DFT results

Q: What does DFT (r2SCAN) give for the (041) facet of B2 Ta5 W4 [Cmmm]?
A: The surface formation energy is 3.77 J m⁻².

Q: What does DFT (r2SCAN) give for the (10-2) facet of Al1 C4 N14 Na1 O1 Si6 [P21]?
A: The surface formation energy is 1.19 J m⁻².

Task: estimate the DFT (r2SCAN) result for the (211) facet of Co6 Cu1 Ga1 Ni8 [I4/mmm].
Answer: surface formation energy 2.35 J m⁻²

Task: estimate the DFT (r2SCAN) result for the (001) facet of Ca1 Cs4 P1 [P4/nmm].
Answer: surface formation energy 0.05 J m⁻²

Q: What does DFT (r2SCAN) give for the (101) facet of stannite Ag2ZnSiSe4?
A: The surface formation energy is 0.33 J m⁻².

Task: estimate the r2SCAN+rVV10 result for the (011) facet of Cs4 S3 Te3 [P21].
Answer: surface formation energy 0.27 J m⁻²

Task: estimate the DFT (r2SCAN) result for the (103) facet of Cd1 Sb4 Zn1 [P41] (remark: may be polar).
Answer: surface formation energy 0.41 J m⁻²

Task: estimate the DFT (r2SCAN) result for the (100) surface of Fe14CoAl [Cmmm].
Answer: surface formation energy 2.42 J m⁻²

Q: What does r2SCAN+rVV10 give for the (33-1) surface of Sn5S6 [C2/m]?
A: The surface formation energy is 0.34 J m⁻².

Q: What does DFT (r2SCAN) give for the (100) surface of TiV2W [Fm-3m]?
A: The surface formation energy is 2.68 J m⁻².

Q: What does DFT (r2SCAN) give for the (131) facet of Be1 Si3 V2 [C2221]?
A: The surface formation energy is 2.14 J m⁻².

Task: estimate the r2SCAN+rVV10 result for the (110) facet of chalcopyrite BeCN2.
Answer: surface formation energy 2.12 J m⁻²

Q: What does r2SCAN+D4 give for the (0001) facet of Nb1 Se2 [R-3m]?
A: The surface formation energy is 0.15 J m⁻².

Task: estimate the DFT (PBEsol) result for the (151) facet of B1 Ta1 W2 [Cmcm].
Answer: surface formation energy 3.92 J m⁻²

Task: estimate the DFT (PBEsol) result for the (331) facet of rocksalt GeAs.
Answer: surface formation energy 0.67 J m⁻²

Q: What does DFT (r2SCAN) give for the (110) facet of Ge1 O6 Ti2 [P42/mnm]?
A: The surface formation energy is 0.71 J m⁻².